formula, symmetry, system, theory, remark, substitution energy E_sub [eV]
trilead tetraoxide (Pb3O4), "P42/mbc, No. 135", "As substituting for Pb (6-fold site), 1 in every 12 substituted", SevenNet-0 (machine-learned potential), -, -1.2
CdZn5S2Se4, "P3m1, No. 156", "P substituting for Se (site 1 of 4), 1 in every 12 substituted", DFT (LDA), doubtful: it includes the strain energy of another functional's geometry, 1.8
dihafnium sulfide (Hf2S), "P-3m1, No. 164", "Zr substituting for Hf, 1 in every 18 substituted", r2SCAN+SOC, doubtful: it includes the strain energy of another functional's geometry, -0.2
Ta2W2S7Te, "P3m1, No. 156", "Al substituting for W (next to 3 S and 3 Te), 1 in every 8 substituted", r2SCAN+D3(BJ), "doubtful: the cells may differ in a second way, such as a distortion that only some of them made, so their differences needn't come from the stated change", 1.9
strontium orthogermanate (Sr2GeO4), "P21/c, No. 14", "Sn substituting for Ge, 1 in every 4 substituted", TM, doubtful: it includes the strain energy of another functional's geometry, 1.7
As4S3Te3, -, "Bi substituting for Te (6-fold site) in a sheet, 1 in every 6 substituted", DFT-PBEsol, -, 0.9
Ba3ScHf2O9, "P-3m1, No. 164", "Zr substituting for Hf, 1 in every 4 substituted", hybrid DFT (HSE06), -, 0.2
CuPSe, "Pnma, No. 62", "Zn substituting for Cu, 1 in every 8 substituted", r2SCAN-L, doubtful: it includes the strain energy of another functional's geometry, -0.4
RbICl, "P-1, No. 2", "K substituting for Rb, 1 in every 10 substituted", BEEF-vdW, doubtful: it includes the strain energy of another functional's geometry, 0.1
wolframite-type zinc molybdenum oxide, -, "P substituting for Zn, 1 in every 4 substituted", DFT (r2SCAN), -, 1.3
CsCl-type ScCo, -, "Ti substituting for Sc, 1 in every 16 substituted", DFT-PBEsol, -, -0.1
lead monotelluride (PbTe), "Cmcm, No. 63", "Bi substituting for Te, 1 in every 16 substituted", DFT-PBEsol, -, 1.1
VCr4Al, "F-43m, No. 216", "Mn substituting for Cr, 1 in every 16 substituted", vdW-DF-cx, doubtful: it includes the strain energy of another functional's geometry, -0.4
C54 titanium disilicide, "Fddd, No. 70", "Cr substituting for Si, 1 in every 24 substituted", DFT-PBEsol, -, 1.9
MgZnSiO4, "Pmc21, No. 26", "Cu substituting for Mg, 1 in every 4 substituted", DFT-PBEsol, -, 4.9
WMoSe2Te2, Pmm2, "Sb substituting for Te (next to 3 W), 1 in 8", PET-OMAD-S+D3(BJ) (machine-learned potential), -, 0.6
Mo3VS3Se5, "P3m1, No. 156", "Ti substituting for Mo (site 1 of 3), 1 in every 9 substituted", hybrid DFT (HSE06), doubtful: it includes the strain energy of another functional's geometry, -0.3
RuIn2, "P4/mmm, No. 123", "Cd substituting for In, 1 in every 16 substituted", DFT-PBEsol, -, 0.3
Nb4Pt5Sn5, "P1, No. 1", "Al substituting for Pt (7-fold site), 1 in every 10 substituted", DFT (r2SCAN), -, 3.7
CuZrP2, P4/nmm, "Co substituting for Cu, 1 in 8", DFT-PBEsol, -, -0.7
Mg2Si2PAs3, "C2, No. 5", "Se substituting for P, 1 in every 4 substituted", DFT-PBEsol, -, 0.5
W3Mo5, "P4mm, No. 99", "Fe substituting for Mo (site 2 of 4), 1 in every 20 substituted", SevenNet-0 (machine-learned potential), -, 0.2
K3Au3As2, "R-3m, No. 166", "Cd substituting for Au, 1 in every 12 substituted", TM, doubtful: it includes the strain energy of another functional's geometry, 0.7
CdHg2Zn3S6, "P3m1, No. 156", "Bi substituting for Zn (site 1 of 3), 1 in every 12 substituted", DFT-PBEsol, -, 2.5